Simulation summary

co-substituted antipolar Pbca-ZrO₂ with Al at a cation fraction of 6.25% and F at an anion fraction of 3.12%, cell and ions relaxed to zero stress, single Zr₃₀Al₂O₆₂F₂ SQS cell
functional: DFT (PBEsol)
remark: not checked against measurements
calculated bandgap (counting any defect levels): 3.64 eV